Calculated properties

gaseous AsCl2(NHtBu), name: (tert-butylamino)dichloroarsine | ωB97X-D3(BJ) | minimum center–ligand bond length r(As–Cl) 2.170 Å | longest centre–ligand distance r_max(As–Cl) 2.218 Å | As–N distance 1.796 Å | θ_Cl-As-Cl 97 degrees | min ∠Cl-As-N 94 degrees | maximum Cl-As-N angle 103 degrees
gaseous Ni(CO)2(thf), name: dicarbonyl(tetrahydrofuran)nickel | ωB97M-V//ωB97X-D3(BJ) | cation relaxation energy (E_relaxed − E_neutral geometry) -0.69 eV
aqueous cleavage of the Si-C bond of Si(OH)3-CH2OH (a cluster model of a low-k film, as made or after a plasma) by HF, 3 additional explicit water molecules, 1 M etchant, associative mechanism | DLPNO-CCSD(T)/CBS//B3LYP-D4 plus ωB97M-V/SMD solvation (remark: this method missed its lab check; the change with temperature is unreliable) | log₁₀(k_TST/s⁻¹) per bond (80 °C, [etchant] = 1 M) -12.9
monoclinic gallium oxide, nitrogen–chlorine complex (NO–ClO), ground-state configuration in each charge state | HSE (remark: the pair may not be bound; not checked against measurements) | lowest eigenvalue of the elastic dipole tensor in charge state +2, with the Fermi level at the VBM (positive for lattice expansion) 10.0 eV | middle principal elastic dipole moment at charge +2, Fermi level at VBM (sign convention: positive expands the crystal) 18.2 eV | largest principal value of the elastic dipole tensor in charge state +2 with the Fermi level at the VBM (positive for lattice expansion) 19.2 eV